{"formula": "NiFe2(PO4)2", "sg": "P21", "xc": "r2SCAN+U", "hydrostatic pressure coefficient of the energy gap [meV/GPa]": 8.6, "theoretical change in band gap per unit volumetric strain [eV]": -0.85, "theoretical direct-gap volume deformation potential a_V [eV]": -0.80, "volume scaling exponent of the magnetic moment": 0.05, "B [GPa]": 98.1}
{"formula": "NiPdPtIn", "sg": "F-43m", "xc": "r2SCAN", "Ni 3d electron count per atom (filled states)": 8.8, "normalized first moment of the occupied Ni 3d projected density of states about E_F [eV]": -1.39, "Pd 4d electron count per atom (filled states)": 9.4, "normalized first moment of the occupied Pd 4d projected density of states about E_F [eV]": -3.11, "Pt 5d electron count per atom (filled states)": 9.1, "normalized first moment of the occupied Pt 5d projected density of states about E_F [eV]": -3.37}
{"formula": "orthorhombic Rb2Li3GaS4", "sg": "Ibam", "xc": "r2SCAN", "effective mass of electrons [m_e]": 0.45}
{"formula": "tetragonal Cu2AuGa", "sg": "P4/mmm", "xc": "r2SCAN", "real part of the relative permittivity at 633 nm": -12, "imaginary dielectric function ε_2(633 nm)": 14}
{"formula": "monoclinic SrZnSn2", "sg": "P2_1/m", "xc": "r2SCAN", "unscreened free-electron (Drude) plasma energy [eV]": 4.49, "minimum principal-axis bare plasma energy ħω_p,min [eV]": 2.54, "lowest plasmon energy [eV]": 12.01, "solar-weighted absorptance of an optically thick sample [%]": 45, "VLT (10 nm film) [%]": 24, "hyperbolic spectral bandwidth Δ(ħω) [eV]": 0.32}
{"formula": "C21H14N2O2", "sg": "P-1", "xc": "r2SCAN+rVV10", "formation energy [eV per atom]": 0.01}
{"formula": "rhombohedral Bi2ZnPdO6", "sg": "R3", "xc": "r2SCAN", "B/G": 3.11, "longitudinal acoustic velocity [km s⁻¹]": 4.28, "transverse acoustic velocity [km s⁻¹]": 2.03, "Debye sound velocity v_D [km s⁻¹]": 2.29, "Debye temperature θ_D [K]": 292, "glass limit of κ_lat [W/mK]": 0.86}
{"formula": "rhombohedral Mg7Rh", "sg": "R-3m", "xc": "r2SCAN", "Fermi-level density of states [per eV per atom]": 0.37}
{"formula": "monoclinic Zr2Ni2P3", "sg": "C2/m", "xc": "r2SCAN", "remark": "metallic, and in good metals electrons carry most of the heat", "B/G": 1.99, "longitudinal acoustic velocity [km s⁻¹]": 6.60, "transverse acoustic velocity [km s⁻¹]": 3.62, "Debye sound velocity v_D [km s⁻¹]": 4.03, "Debye temperature θ_D [K]": 486, "glass limit of κ_lat [W/mK]": 1.3}
{"formula": "trigonal Rb3TlTe2O8", "sg": "P-3m1", "xc": "r2SCAN shifted to the HSE06 gap", "n(E ⊥ c) at 589 nm": 1.84, "refractive index n_c at 589 nm": 1.90}
{"formula": "quartz-type boron arsenate", "sg": "P3_121", "xc": "r2SCAN", "effective mass of electrons [m_e]": 0.64}
{"formula": "orthorhombic NH4TiOF3", "sg": "Pma2", "xc": "HSE06", "theoretical E_g^dir [eV]": 4.57, "theoretical E_g (with SOC) [eV]": 4.55}
{"formula": "orthorhombic Y2ZrRu3", "sg": "Cmmm", "xc": "r2SCAN", "theoretical bandgap [eV]": 0.00}
{"formula": "orthorhombic BaSrZnSe3", "sg": "Pnma", "xc": "r2SCAN+rVV10", "average Bader charge of Ba [e]": 1.45, "average Bader charge of Sr [e]": 1.53, "average Bader charge of Zn [e]": 0.75, "average Bader charge of Se [e]": -1.24}
{"formula": "monoclinic CuCrZrS4", "sg": "Cm", "xc": "r2SCAN", "bulk modulus B_0 [GPa]": 64}
{"formula": "rutile-type CaBr2", "sg": "P42/mnm", "xc": "r2SCAN+rVV10", "valence-band separation E_v1 − E_v2 [eV]": 0.25}
{"formula": "monoclinic yttrium disulfide (YS2)", "sg": "C2/m", "xc": "r2SCAN", "elastic stiffness constant C46 [GPa]": 3.9}
{"formula": "GaSnIrS2", "sg": "Cm", "xc": "r2SCAN", "B/G": 1.84, "longitudinal acoustic velocity [km s⁻¹]": 4.89, "transverse acoustic velocity [km s⁻¹]": 2.75, "Debye sound velocity v_D [km s⁻¹]": 3.06, "Debye temperature θ_D [K]": 335, "glass limit of κ_lat [W/mK]": 0.79}
{"formula": "cubic CrPd3H", "sg": "Pm-3m", "xc": "r2SCAN", "unscreened free-electron (Drude) plasma energy [eV]": 4.25, "lowest plasmon energy [eV]": 20.41, "plasmonic figure of merit −ε′/ε″ at 633 nm": 0.34, "solar-weighted absorptance of an optically thick sample [%]": 38, "VLT (10 nm film) [%]": 38, "interband ε_2 averaged over 800–2500 nm": 38}
{"formula": "orthorhombic CuPtGaO4", "sg": "Imma", "xc": "r2SCAN+U", "theoretical E_g^dir [eV]": 1.13, "theoretical E_g (with SOC) [eV]": 0.96, "theoretical direct gap E_g,dir with spin-orbit coupling included [eV]": 1.16}
{"formula": "monoclinic NaAgF3", "sg": "P2_1/c", "xc": "r2SCAN", "principal EFG component V_zz at the Na site [×10²¹ V/m²]": 0.80, "EFG asymmetry (Na)": 0.85, "modulus of the sodium nuclear quadrupole coupling e²Qq/h [MHz]": 2.02, "highest zero-field quadrupole resonance frequency of the Na nuclei [MHz]": 1.12}
{"formula": "orthorhombic Ca2CuAu", "sg": "Amm2", "xc": "r2SCAN", "reflectivity (450 nm) [%]": 52, "reflectivity (550 nm) [%]": 57, "reflectivity (633 nm) [%]": 54, "reflectivity (650 nm) [%]": 55}
{"formula": "orthorhombic Ag5As", "sg": "Cmmm", "xc": "r2SCAN", "average Bader charge of Ag [e]": 0.07, "average Bader charge of As [e]": -0.34}
{"formula": "cubic AgMn4S8", "sg": "F-43m", "xc": "r2SCAN", "unscreened free-electron (Drude) plasma energy [eV]": 2.05, "lowest plasmon energy [eV]": 20.21, "solar-weighted absorptance of an optically thick sample [%]": 61, "VLT (10 nm film) [%]": 42, "interband ε_2 averaged over 800–2500 nm": 11}